Task: estimate the TASK on r²SCAN geometries result for InGaZnO4 (R3m) with Ge on 25% of the Zn sites (3.1×10²¹ cm⁻³) (crystal with Ga and Zn in separate layers, periodic array of neutral dopants, at the undoped r2SCAN lattice, site symmetry m, no spin-orbit coupling) (remark: not checked against measurements; the host is distorted throughout the cell; the valence band edge is ill-defined).
Answer: shift on doping of the fourth-lowest level into which the valence band edge splits 1.178 eV and spectral weight of the fourth-lowest level into which the valence band edge splits 10 %

Q: What does r2SCAN meta-GGA give for SiC (polytype 3C, space group F-43m, dopant Mn, C-site dopant occupancy 3.12%, concentration 1.5×10²¹ cm⁻³) (periodic array of neutral dopants, undoped r2SCAN lattice, site symmetry m, no SOC) (remark: not checked against measurements; another form is close in energy, and other methods may prefer it; the valence band edge is ill-defined)?
A: The shift on doping of the fourth-lowest level into which the valence band edge splits (minority spin) is 0.412 eV and the spectral weight of the fourth-lowest level into which the valence band edge splits (minority spin) is 15 %.